{"compound": "LaAuAl3", "space_group": "I4mm", "system": "La_i^{0} defect, 25-atom cell", "method": "rSCAN", "average DOS within approximately ±0.4 eV of the Fermi level [states/eV per atom]": 0.344}
{"compound": "RhO2", "space_group": "P42/mnm", "system": "neutral Rh vacancy, 24-atom cell", "method": "PBE", "average DOS within approximately ±0.4 eV of the Fermi level [states/eV per atom]": 0.710}
{"compound": "Ga2NP", "space_group": "P3m1", "method": "WC", "average DOS within approximately ±0.4 eV of the Fermi level [states/eV per atom]": 0.078}
{"compound": "MgHfRe2Fe2", "space_group": "Pm", "system": "neutral Re vacancy (site 3 of 4), 36-atom cell", "method": "r²SCAN", "average DOS within approximately ±0.4 eV of the Fermi level [states/eV per atom]": 0.729, "spin polarisation near the Fermi level [%]": -1.99, "highest spin magnetic moment among all atomic sites [μ_B]": 2.271}
{"compound": "SrCaNb2O6", "space_group": "P4mm", "method": "r²SCAN", "average DOS within approximately ±0.4 eV of the Fermi level [states/eV per atom]": 0.251}
{"compound": "Au2ZnSiO4", "space_group": "P-3m1", "system": "V_Zn^{0} defect, 32-atom cell", "method": "PBE+D3", "remark": "doubtful", "average DOS within approximately ±0.4 eV of the Fermi level [states/eV per atom]": 0.657}
{"compound": "rocksalt TiC", "space_group": "Fm-3m", "system": "Sc_Ti defect, 1 in 16", "method": "revTPSS", "average DOS within approximately ±0.4 eV of the Fermi level [states/eV per atom]": 0.164}
{"compound": "ordered PdSe0.75S1.25", "space_group": "R3", "method": "PBE", "average DOS within approximately ±0.4 eV of the Fermi level [states/eV per atom]": 0.560}
{"compound": "Mo6PtAl", "space_group": "Pm-3", "method": "r²SCAN", "remark": "doubtful: the average over energy may be far from the value at the Fermi level itself, and can even change the other way", "average DOS within approximately ±0.4 eV of the Fermi level [states/eV per atom]": 0.616}
{"compound": "ordered W0.5Mo0.5", "space_group": "Imma", "system": "V_W^{0} defect, 36-atom cell", "method": "r²SCAN", "average DOS within approximately ±0.4 eV of the Fermi level [states/eV per atom]": 0.505}
{"compound": "TaNbAl6", "space_group": "Cmmm", "system": "under -0.75% of biaxial strain in the (010) plane ({001} on the underlying tetragonal axes)", "method": "optB88-vdW", "average DOS within approximately ±0.4 eV of the Fermi level [states/eV per atom]": 0.155}
{"compound": "V2CN", "space_group": "P4/mmm", "method": "r²SCAN", "average DOS within approximately ±0.4 eV of the Fermi level [states/eV per atom]": 0.666}
{"compound": "cubic Laves phase CaRh2", "system": "Ni_Rh defect, 1 in 16", "method": "PBE", "average DOS within approximately ±0.4 eV of the Fermi level [states/eV per atom]": 1.011}
{"compound": "Sb2Te3", "space_group": "Immm", "system": "Bi_Te defect (site 2 of 4), 16.7% Bi", "method": "PBEsol", "average DOS within approximately ±0.4 eV of the Fermi level [states/eV per atom]": 0.557}
{"compound": "AlB2-type NbB2", "space_group": "P6/mmm", "system": "B_i^{0} defect, 24-atom cell", "method": "AM05", "average DOS within approximately ±0.4 eV of the Fermi level [states/eV per atom]": 0.295}
{"compound": "YHf2Zr", "space_group": "Pmm2", "system": "W_Hf defect (next to 6 Hf, 2 Y and 4 Zr), 6.25% W", "method": "r²SCAN", "average DOS within approximately ±0.4 eV of the Fermi level [states/eV per atom]": 0.903}